Simulation summary

compound  case  functional  remark  reaction energy (from the separated reactants to the adsorbed products) [eV]
OH-terminated amorphous HfO$_2$ (6.7 OH nm⁻²)  reaction Hf(NMe2)4 → HfC8H24N4(H)* (in which the surface's O-H bond parts, with what it took from the surface in brackets; Hf(NMe2)4 = tetrakis(dimethylamido)hafnium) at a full inhibitor layer of CF3C2H4SH (bound by CF3C2H4SH + OH* → C3H4SF3* + H2O; 3.3 per nm²), A = 1.19 nm² per cell  r²SCAN+rVV10  not checked against measurements; one patch of a glass that a learned potential made  -1.52
bare TiN(100) slab  reaction Mo(CO)6 → Mo(CO)5* + CO* at a full inhibitor layer of 1-hexyne (bound by BuCCH → C6H9* + ½ H2; 5.6 per nm²), less one molecule per cell,, A = 1.78 nm² per cell  optB88-vdW//r²SCAN+rVV10  not checked against measurements  -0.01